{"formula": "CaPbCl4", "sg": "P4/mmm", "xc": "optB88-vdW", "bulk modulus K [GPa]": 41}
{"formula": "tetragonal Cu₂ScGaS₄", "sg": "I4̄", "xc": "DFT-HSE06", "remark": "doubtful", "directional harmonic mean hole mass ⟨1/mh*⟩⁻¹ [m₀]": 1.311}
{"formula": "zincblende AlP", "case": "-1% (110) biaxial strain", "xc": "SevenNet-0 (machine-learned potential)", "strain energy Es [meV/atom]": 1.727, "average of the two in-plane principal stresses (tension taken as positive) [GPa]": -1.320}
{"formula": "CrB-type NiB", "xc": "DFT-PBEsol", "remark": "without LO-TO splitting", "ω_max(Γ) [cm^-1]": 791}
{"formula": "monoclinic Fr₄AgAu₃S₄", "sg": "C2/m", "xc": "DFT-r2SCAN", "remark": "doubtful: two programs disagree under PBEsol", "unit-cell edge length c [Å]": 8.859}
{"formula": "trigonal Ti₆O", "sg": "P3̄1m", "case": "under biaxial strain of +2% in the (112̄0) plane, other dimensions fixed", "xc": "GFN1-xTB (tight binding)", "strain energy Es [meV/atom]": 16.86, "average of the two in-plane principal stresses (tension taken as positive) [GPa]": 6.578}
{"formula": "monoclinic CsHS", "sg": "P2₁/m", "xc": "r²SCAN+D3(BJ)-ATM", "cell volume per atom [Å^3/atom]": 30.3}
{"formula": "tetragonal Tl₂HgSiSe₄", "sg": "I4̄2m", "xc": "DFT-PBEsol", "cell volume per atom [Å^3/atom]": 31.1}
{"formula": "InAl3As4", "sg": "P-43m", "case": "+0.8% uniaxial strain along [001]", "xc": "DFT-r2SCAN", "strain energy Es [meV/atom]": 0.348, "stress along the uniaxial loading direction (positive for tension) [GPa]": 0.591}
{"formula": "trigonal Na₃Cl₂Br", "sg": "P3̄m1", "xc": "DFT-PBEsol", "remark": "without LO-TO splitting", "ω_max(Γ) [cm^-1]": 227}
{"formula": "tetragonal RbKH₂Cl₄", "sg": "I422", "xc": "r²SCAN+D4", "frequency of the highest optical mode at Γ in the computed cell [cm^-1]": 880.5, "ΔE_mix vs. I4/mcm KHCl₂ and I4/mcm RbHCl₂ [meV/atom]": 4.166}
{"formula": "LaGe5", "sg": "Immm", "case": "+1.5% biaxial strain in the (100) plane", "xc": "DFT-r2SCAN", "minimum optical phonon frequency ω_min at the Γ point (imaginary modes negative) [cm^-1]": 71.17}
{"formula": "orthorhombic La₄BiSbO₄", "sg": "Cmmm", "xc": "r²SCAN+D3(BJ)", "cell volume per atom [Å^3/atom]": 23.0}
{"formula": "B8 BaO", "case": "-2% (101̄0) biaxial strain", "xc": "B3PW91", "calculated minimum vertical band gap [eV]": 4.160, "measured": "unstrained BaO (NaCl type, Fm-3m): smallest direct gap 3.98 eV (single crystal, 2 K, direct gap at X point)"}
{"formula": "rhombohedral Pb₃CdS₂Se₂", "sg": "R3m", "case": "[112̄0] axis strained uniaxially by -4.5%", "xc": "DFT-r2SCAN", "remark": "without LO-TO splitting", "ω_max(Γ) [cm^-1]": 250}
{"formula": "tetragonal Sc₂HfInC", "sg": "P4/mmm", "xc": "DFT-r2SCAN", "electronic density of states near the Fermi level (within about 0.2 eV) [states/eV per atom]": 0.391}